DFT results

According to PBEsol ΔSCF on HSE06 geometries, an O atom (bonded to 2 In at 2.07 to 2.11 Å and 1 W at 2.22 Å; bonded to the added W; 6.0 Å into the amorphous InGaZnO4 from the other interface) at W on Ga's site with added H (charge +4; 6.8 Å into the amorphous InGaZnO4 from the interface) in a stack of amorphous SiO2 on an amorphous InGaZnO4 substrate (remark: atoms' shifts narrowly missed their lab check; one small model of the interface; includes a wider rearrangement of the stack; an unsure alignment) has an O 1s core-level shift with respect to the mean binding energy in the interior of a-InGaZnO4 without the defect of 0.58 eV, an O 1s core-level shift in the initial-state approximation, relative to the average for atoms inside the amorphous InGaZnO4 in the absence of the defect of 0.64 eV and a final-state relaxation component of the oxygen 1s photoemission shift from the average line inside the amorphous InGaZnO4 before the defect is introduced of -0.06 eV.
At the HSE06 ΔSCF on r2SCAN geometries level, a random atom in amorphous 10:1:1 indium-gallium-zinc oxide (in the absence of defects) (remark: not checked against measurements; a learned potential made the glass) shows an O 1s ⟨ΔE_b⟩ over the 14 sites with bonds to 3 In (zero at the mean O binding energy of the film without defects) of -0.33 eV, an O 1s core-level binding energy shift relative to the O average in the defect-free film, averaged over the 7 sites bonded to 3 In and 1 Ga of 0.22 eV, an O 1s core-level binding energy shift relative to the O average in the defect-free film, averaged over the 6 sites bonded to 3 In and 1 Zn of 0.23 eV, an O 1s ⟨ΔE_b⟩ over the 19 sites with bonds to 4 In (zero at the mean O binding energy of the film without defects) of 0.09 eV, a mean Zn 2p core-level binding-energy shift over 14 sites (relative to the Zn mean in the defect-free film) of -0.05 eV and a shift in Zn 2p core-electron binding energy (ΔCEBE) from the Zn average of the film without defects, minimum of 14 sites of -0.57 eV.
At the PBEsol ΔSCF on HSE06 geometries level, an O atom (bonded to 1 H at 0.97 Å and 3 Ga at 2.04 to 2.17 Å; bonded to the added H; 0.7 Å into the β-Ga2O3 from the interface) at interstitial H (charge +1; 0.1 Å into the amorphous Al2O3 from the interface) in a stack of non-crystalline Al2O3 on the (-201) plane of beta-phase Ga2O3 (remark: atoms' shifts narrowly missed their lab check; one small model of the interface; the glass has partly ordered) shows a core-level O 1s binding-energy shift relative to the mean line inside the β-Ga2O3 without the defect of 2.18 eV, an initial-state part of the O 1s shift (relative to the mean line inside the β-Ga2O3 without the defect) of 1.64 eV and a final-state (screening) part of the O 1s shift (relative to the mean line inside the β-Ga2O3 without the defect) of 0.54 eV.
At the LAK ΔSCF on r2SCAN geometries level, an O atom (neighbours Zn at 1.92 Å (which has 4 O), Zn at 2.07 Å (4 O), In at 2.11 Å (5 O), In at 2.43 Å (5 O); 2.37 Å from the defect) at interstitial H (charge -1; as H on metal; nearest metals In at 1.8 Å, In at 1.9 Å, Zn at 2.9 Å, Zn at 3.0 Å and Zn at 3.2 Å) in amorphous In-Zn-O with In:Zn = 1:1 (remark: not checked against measurements; a learned potential made the glass; usually not the lowest form at this charge; without the cell's charged background, about 0.2 eV higher per unit of positive charge) shows a ΔBE(O 1s) relative to the O mean in the defect-free film of -0.06 eV.
At the LAK ΔSCF on r2SCAN geometries level, the O atom (of those within 4 Å) whose 1s level changes most at an O vacancy (charge 0) in amorphous In-Ga oxide (In:Ga = 2:1) (remark: not checked against measurements; a learned potential made the glass; some sites may ionize in a larger cell; some sites aren't minima in HSE06; some sites include a lasting rearrangement of the glass) shows an O 1s core-level binding energy shift relative to the O average in the defect-free film, averaged over the 8 sites bonded to 3 In and 1 Ga of 0.17 eV, an O 1s ⟨ΔE_b⟩ over the 3 sites with bonds to 4 In (zero at the mean O binding energy of the film without defects) of 0.00 eV and an O 1s core-level binding energy shift relative to the O average in the defect-free film, averaged over the 5 sites bonded to 1 In and 2 Ga of 0.30 eV.
At the HSE06 ΔSCF on r2SCAN geometries level, an O atom (neighbours In at 2.13 Å (which has 5 O), In at 2.16 Å (5 O), In at 2.23 Å (6 O), In at 2.27 Å (6 O); 2.84 Å from the defect) at an O vacancy (charge 0; the missing O was bonded to 1 In, 1 Ga and 1 Zn; nearest metals Ga at 1.7 Å, Zn at 1.7 Å, In at 2.2 Å, In at 3.0 Å and Zn at 3.3 Å) in amorphous 2:1:3 indium-gallium-zinc oxide (remark: not checked against measurements; a learned potential made the glass) shows a ΔBE(O 1s) relative to the O mean in the defect-free film of 0.04 eV.
According to LAK ΔSCF on r2SCAN geometries, an O atom (bonded to 1 Zr at 2.12 Å, 2 W at 2.15 to 2.17 Å and 1 La at 2.53 Å; bonded to the added La; 1.5 Å outside the electrode's outer plane that the polarization points towards) at La on Zr's site (2.7 Å into the orthorhombic Hf0.5Zr0.5O2 from the electrode's outer plane that the polarization points towards) in a stack of metal–insulator–metal stack of o-Hf0.5Zr0.5O2 and two W(001) contacts, enriched in oxygen by 6.0 atoms per nm² (remark: atoms' shifts narrowly missed their lab check; one small model of the interface; the stack has a lower, rebuilt form; includes a wider rearrangement of the stack; the shift's zero is unsure by a few tenths of an eV) has a ΔBE O 1s vs. the mean reference line at 3 to 5.5 Å from the metal in pristine o-Hf0.5Zr0.5O2 of -0.06 eV.
At the HSE06 ΔSCF on r2SCAN geometries level, an O atom (neighbours Ga at 1.84 Å (which has 4 O), In at 2.15 Å (5 O), In at 2.16 Å (6 O); 3.11 Å from the defect) at an O vacancy with one H 2.1 Å away (charge -1; as H on metal; the missing O was bonded to 2 In and 1 Ga; the metals nearest to the vacant site are Ga at 1.5 Å, In at 1.7 Å, In at 2.3 Å, Ga at 3.8 Å and In at 3.9 Å) in amorphous In-Ga-Zn oxide (In:Ga:Zn = 2:1:1) (remark: not checked against measurements; a learned potential made the glass; metals trap two of the electrons, and in HSE06 such forms are almost never as stable as charge +1; without the cell's charged background, about 0.2 eV higher per unit of positive charge) shows a ΔBE(O 1s) relative to the O mean in the defect-free film of -0.23 eV.
At the r2SCAN ΔSCF level, a magnesium–sodium defect pair (Mg_Si–Na_i) in low quartz (silicon dioxide) (charge -1, atom: O with 1 Si at 1.56 Å, 1 Mg at 1.93 Å and 1 Na at 2.14 Å, 1.9 Å from the defect) (remark: such values missed their lab check) shows an O 1s XPS chemical shift relative to the defect-free host of -3.08 eV, an initial-state component of the oxygen 1s XPS chemical shift, referenced to the defect-free host of -2.90 eV and a final-state contribution to the O 1s core-level shift relative to the perfect crystal of -0.18 eV.
At the HSE06 ΔSCF on r2SCAN geometries level, an O atom (neighbours In at 2.03 Å (which has 5 O), In at 2.06 Å (5 O), In at 2.10 Å (5 O); 2.82 Å from the defect) at an O vacancy holding one H (charge +1; as H on metal; the missing O was bonded to 3 In; nearest metals In at 2.1 Å, In at 2.3 Å, In at 2.5 Å, Zn at 3.4 Å and In at 3.5 Å) in amorphous 5:1:6 indium-gallium-zinc oxide (remark: not checked against measurements; a learned potential made the glass; without the cell's charged background, about 0.2 eV higher per unit of positive charge) shows a ΔBE(O 1s) relative to the O mean in the defect-free film of -0.15 eV.
According to r2SCAN ΔSCF on r2SCAN+rVV10 geometries, an O atom (in C3H7AlO; bonded to C and Al) of the adsorbed product of the step O-H* + O-AlMe(OiPr)* → (O)2Al(OiPr)* + CH4 (earlier: AlMe2(OiPr) monomer binds at O-H and loses Me as CH4) on hydroxylated α-Al2O3(0001), with 15.3 bridging OH per nm² (coverage 0.73 per nm²) (remark: not checked against measurements; the product may have lower forms) has an O 1s core-level shift (CLS) referenced to the O with bonded neighbors C and Al in the free Me2Al(OiPr) molecule of -2.01 eV, an initial-state part of the O 1s shift (relative to O bonded to C and Al in gaseous AlMe2(OiPr)) of -1.36 eV and a final-state (screening) part of the O 1s shift (relative to O bonded to C and Al in gaseous AlMe2(OiPr)) of -0.65 eV.
According to HSE06 ΔSCF on HSE06+D3(BJ) geometries, an O atom (bonded to 4 Hf at 2.02 to 2.71 Å; 2.3 Å from the defect's centre; 4.8 Å into the amorphous HfO2 from the interface) at an O vacancy (charge 0; 5.2 Å into the amorphous HfO2 from the interface) in a stack of 1L WS2 covered by amorphous HfO2 (remark: atoms' shifts narrowly missed their lab check; one small model of the interface) has a change in the same atom's O 1s binding energy on introducing the defect of 0.04 eV.
At the r2SCAN ΔSCF level, an O atom (neighbours Ga at 1.83 Å (which has 4 O), Ga at 1.89 Å (4 O), In at 2.16 Å (4 O)) in amorphous In-Ga-O with In:Ga = 1:2 (quenched structure 4, no defects) (remark: not checked against measurements; a learned potential made the glass) shows a ΔBE(O 1s) relative to the O mean in the defect-free film of 0.74 eV.
At the r2SCAN ΔSCF level, an O atom (neighbours Zn at 1.88 Å (which has 4 O), Ga at 1.88 Å (4 O), Ga at 1.90 Å (5 O); 2.03 Å from the defect) at an O vacancy (charge +2; the missing O was bonded to 1 In, 2 Ga and 1 Zn; nearest metals Ga at 1.9 Å, Zn at 2.2 Å, In at 2.3 Å, Ga at 2.4 Å and Ga at 3.5 Å) in amorphous In-Ga-Zn oxide (In:Ga:Zn = 1:4:1) (remark: not checked against measurements; a learned potential made the glass; includes a lasting rearrangement of the glass; without the cell's charged background, about 0.2 eV higher per unit of positive charge) shows a ΔBE(O 1s) relative to the O mean in the defect-free film of 0.22 eV.
At the HSE06 ΔSCF on r2SCAN geometries level, an O atom (of a hydroxyl; neighbours Ga at 1.95 Å (which has 4 O), Zn at 2.05 Å (4 O), Zn at 2.11 Å (4 O); H at 1.021 Å; 1.02 Å from the defect) at an O vacancy holding two H (charge +2; as one H on metal and a hydroxyl; the missing O was bonded to 2 In and 2 Zn; nearest metals In at 2.1 Å, In at 2.1 Å, Zn at 2.2 Å, Zn at 2.5 Å and Ga at 3.4 Å) in amorphous phase of InGaZnO4 (3 K/ps quench) (remark: a learned potential made the glass; without the cell's charged background, about 0.2 eV higher per unit of positive charge) shows a ΔBE(O 1s) relative to the O mean in the defect-free film of 1.43 eV.
According to r2SCAN ΔSCF, Ca on Hf's site next to Nb on Hf's site in monoclinic HfO2 (P21/c) (charge -1, atom: O with 1 Nb at 1.87 Å, 1 Hf at 2.10 Å and 1 Ca at 2.38 Å, 1.9 Å from the defect) (remark: such values missed their lab check) has an O 1s core-level shift relative to the same site in the perfect crystal of -0.06 eV, a ΔE_B(O 1s) relative to the perfect-crystal O site average of -0.30 eV, an initial-state contribution to the O 1s core-level shift relative to the same site in the perfect crystal of 0.27 eV and a final-state relaxation contribution to the O 1s BE shift from the perfect-lattice value at the same site of -0.33 eV.
At the r2SCAN ΔSCF on HSE06+D3(BJ) geometries level, an O atom (bonded to 2 Hf at 1.97 to 1.98 Å with an angle of 102°; 0.0 Å from the defect's centre; 1.2 Å into the amorphous HfO2 from the interface) at an O dangling bond (backed by two Hf) (charge -1; 1.2 Å into the amorphous HfO2 from the interface) in a stack of 1L MoS2 covered by amorphous HfO2 (remark: atoms' shifts narrowly missed their lab check; one small model of the interface) shows a change in the same atom's O 1s binding energy on introducing the defect of -2.62 eV.
At the LAK ΔSCF on r2SCAN geometries level, an O atom (bonded to 1 Ta at 1.99 Å and 2 Hf at 2.11 to 2.34 Å; 2.6 Å from the defect's centre; 1.9 Å into the amorphous HfO2 from the electrode's outer plane) at O on N's site (0.9 Å outside the electrode's outer plane) in a stack of amorphous HfO2 between TaN(001) electrodes with 4.8 more O per nm² (remark: atoms' shifts narrowly missed their lab check; one small model of the interface; the stack has a lower, rebuilt form; the shift's zero is unsure by a few tenths of an eV) shows an O 1s BE shift (reference: mean peak position in defect-free amorphous HfO2, 3–5.5 Å from the metal) of -0.92 eV.
At the r2SCAN ΔSCF level, an O atom (neighbours Ga at 1.85 Å (which has 5 O), Ga at 1.97 Å (4 O), In at 2.17 Å (5 O), In at 2.54 Å (6 O); 2.48 Å from the defect) at an O vacancy holding two H (charge 0; as two H on metals; the missing O was bonded to 2 In and 2 Ga; nearest metals Ga at 2.2 Å, Ga at 2.2 Å, In at 2.3 Å, In at 2.8 Å and In at 3.4 Å) in amorphous In-Ga oxide (In:Ga = 1:1) (remark: not checked against measurements; a learned potential made the glass) shows a ΔBE(O 1s) relative to the O mean in the defect-free film of -0.52 eV.
According to RPBE ΔSCF on r2SCAN+rVV10 geometries, an O atom (in C3CoNO4; bonded to C; O-C 1.13 Å) of reacted Co(CO)3(NO) (split into C2CoNO3 (on Ir) and CO (on Ir and O)) on Ir(111), with a quarter layer of O in fcc hollows (2×2) (coverage 0.98 per nm²) (remark: not checked against measurements; other products may be lower; a charge-transfer final state, so the main line may lie higher) has an O 1s BE shift (after adding the work function of the surface without adsorbates, reference: O attached to C in Co(CO)3(NO) vapor) of -1.65 eV.
At the HSE06 ΔSCF on r2SCAN geometries level, an O atom (neighbours Ga at 1.86 Å (which has 4 O), Zn at 1.92 Å (4 O), Zn at 2.05 Å (5 O); 2.64 Å from the defect) at an O vacancy with one H 2.7 Å away (charge -1; as H on metal; the missing O was bonded to 1 In, 1 Ga and 1 Zn; the metals nearest to the vacant site are Zn at 1.8 Å, In at 1.8 Å, In at 2.8 Å, In at 2.9 Å and Ga at 3.1 Å) in amorphous 4:2:3 indium-gallium-zinc oxide (remark: not checked against measurements; a learned potential made the glass; metals trap two of the electrons, and in HSE06 such forms are almost never as stable as charge +1; without the cell's charged background, about 0.2 eV higher per unit of positive charge) shows a ΔBE(O 1s) relative to the O mean in the defect-free film of -0.40 eV.
According to PBEsol ΔSCF on r2SCAN geometries, an aluminum–fluorine defect pair (AlTi–FO) in tetragonal STO (charge 0, on the O site with 2 Ti at 1.96 Å and 4 Sr at 2.76 Å, atom: O with 1 Al at 1.91 Å, 1 Ti at 1.92 Å and 4 Sr at 2.72 to 2.82 Å, 1.9 Å from the defect) (remark: such values missed their lab check) has an O 1s core-level shift relative to the same site in the perfect crystal of 0.07 eV and a ΔE_B(O 1s) relative to the perfect-crystal O site average of 0.07 eV.
At the r2SCAN ΔSCF level, an O atom (of a hydroxyl; neighbours Ga at 1.87 Å (which has 4 O), Ga at 2.19 Å (5 O); H at 0.972 Å; 0.97 Å from the defect) at interstitial H (charge +1; as a hydroxyl; nearest metals Ga at 2.3 Å, Ga at 2.8 Å, Ga at 2.9 Å, Zn at 2.9 Å and Ga at 3.1 Å) in amorphous Ga-Zn-O with Ga:Zn = 5:1 (remark: a learned potential made the glass; without the cell's charged background, about 0.2 eV higher per unit of positive charge) shows a ΔBE(O 1s) relative to the O mean in the defect-free film of 1.38 eV.
At the r2SCAN ΔSCF on HSE06 geometries level, an O atom (bonded to 3 Zr at 2.03 to 2.27 Å; 1.7 Å from the defect's centre; 2.6 Å into the amorphous ZrO2 from the interface) at an O vacancy (charge 0; 4.1 Å into the amorphous ZrO2 from the interface) in a stack of amorphous ZrO2 on amorphous Al2O3 (remark: atoms' shifts narrowly missed their lab check; one small model of the interface; includes a wider rearrangement of the stack) shows an O 1s core-level shift with respect to the mean binding energy in the interior of a-ZrO2 without the defect of 0.23 eV.
According to HSE06 ΔSCF on r2SCAN geometries, an O atom (neighbours Zn at 1.96 Å (which has 4 O), In at 2.10 Å (6 O), In at 2.22 Å (5 O); 2.36 Å from the defect) at an O vacancy with one H 4.4 Å away (charge -1; as H on metal; the missing O was bonded to 2 In and 2 Zn; the metals nearest to the vacant site are In at 1.8 Å, In at 2.0 Å, Zn at 2.2 Å, Zn at 3.2 Å and In at 3.5 Å) in amorphous In-Zn-O with In:Zn = 2:1 (remark: not checked against measurements; a learned potential made the glass; the structure isn't a minimum in HSE06; it may ionize in a larger cell; metals trap two of the electrons, and in HSE06 such forms are almost never as stable as charge +1; without the cell's charged background, about 0.2 eV higher per unit of positive charge) has a ΔBE(O 1s) relative to the O mean in the defect-free film of -1.15 eV.
According to LAK ΔSCF on r2SCAN geometries, an O atom (neighbours Zn at 2.00 Å (which has 5 O), Zn at 2.02 Å (4 O), Zn at 2.16 Å (5 O), In at 2.18 Å (5 O); 2.75 Å from the defect) at an O vacancy (charge 0; the missing O was bonded to 3 In; nearest metals In at 1.8 Å, In at 1.9 Å, In at 2.2 Å, Zn at 3.4 Å and Zn at 3.5 Å) in amorphous In-Zn-O with In:Zn = 5:1 (remark: not checked against measurements; a learned potential made the glass; it may ionize in a larger cell; includes a lasting rearrangement of the glass) has a ΔBE(O 1s) relative to the O mean in the defect-free film of -0.21 eV.
At the PBEsol ΔSCF on HSE06 geometries level, an O atom (bonded to 3 Al at 1.83 Å; 2.5 Å from the defect's centre; 5.0 Å into the amorphous Al2O3 from the interface) at an O vacancy with added N (charge -1; 5.3 Å into the amorphous Al2O3 from the interface) in a stack of amorphous Al2O3 on amorphous InGaZn4O7 (remark: atoms' shifts narrowly missed their lab check; one small model of the interface) shows a change in the same atom's O 1s binding energy on introducing the defect of -1.13 eV, an O 1s binding-energy shift excluding final-state screening, vs. the same atom with no defect of -1.05 eV and an O 1s chemical shift due to final-state effects, relative to the same atom in the defect-free system of -0.08 eV.
At the PBEsol ΔSCF on r2SCAN+rVV10 geometries level, an O atom (bonded to C; O-C 1.17 Å; one of 6 alike) of intact adsorbed Co2(CO)8 on pristine Cu(111) (surface concentration Γ = 1.14 nm⁻²) (remark: not checked against measurements; at best metastable, as a reacted form is lower) shows a core-level O 1s binding-energy shift (relative to O bonded to C in gaseous Co2(CO)8, a weighted mean over 7 such atoms, after adding the adsorbate-free surface's work function) of -3.11 eV.
At the PBEsol ΔSCF on r2SCAN+rVV10 geometries level, an O atom (in C4H10AlO; bonded to C and Al, and to Ge of the surface) of the adsorbed product of the step AlMe2(OiPr) → AlMe(OiPr)* + Me* on clean Ge(100)-p(2×2) with buckled dimers (surface concentration Γ = 0.78 nm⁻²) (remark: not checked against measurements; the product may have lower forms) shows an O 1s core-level shift (CLS) referenced to the O with bonded neighbors C and Al in the free Me2Al(OiPr) molecule of 0.25 eV.
At the r2SCAN ΔSCF level, a lithium–titanium defect pair (LiMg–TiMg) in rock-salt magnesia (charge +1, atom: O with 1 Ti at 1.93 Å, 4 Mg at 2.10 to 2.26 Å and 1 Li at 2.25 Å, 1.9 Å from the defect) (remark: such values missed their lab check) shows an O 1s XPS chemical shift relative to the defect-free host of 0.82 eV, an initial-state component of the oxygen 1s XPS chemical shift, referenced to the defect-free host of 1.38 eV and a final-state contribution to the O 1s core-level shift relative to the perfect crystal of -0.56 eV.
At the r2SCAN ΔSCF on HSE06 geometries level, an O atom (bonded to 1 H at 1.01 Å, 2 Hf at 2.27 to 2.33 Å and 1 In at 2.36 Å; bonded to the added H; 0.5 Å into the amorphous HfO2 from the interface) at an O vacancy with added 2 H (charge +4; at the interface) in a stack of amorphous HfO2 on an amorphous In3GaZn2O8 substrate (remark: atoms' shifts narrowly missed their lab check; one small model of the interface; includes a wider rearrangement of the stack; the passivant doesn't stay bonded at the defect) shows an O 1s core-level shift with respect to the mean binding energy in the interior of a-HfO2 without the defect of 1.83 eV.
At the PBEsol ΔSCF on HSE06 geometries level, an O atom (bonded to 2 Si at 1.61 to 1.69 Å with an angle of 116°; 3.0 Å from the defect's centre; 0.4 Å into the amorphous SiO2 from the interface) at a Ge dangling bond (backed by two Si and one Ge) (charge -1; 1.0 Å into the Si0.75Ge0.25 from the interface) in a stack of SiO2 on fully relaxed (001) Si0.75Ge0.25 (remark: atoms' shifts narrowly missed their lab check; one small model of the interface; the alloy is an ordered stand-in) shows a change in the same atom's O 1s binding energy on introducing the defect of -0.50 eV, an O 1s binding-energy shift excluding final-state screening, vs. the same atom with no defect of -0.47 eV and an O 1s chemical shift due to final-state effects, relative to the same atom in the defect-free system of -0.03 eV.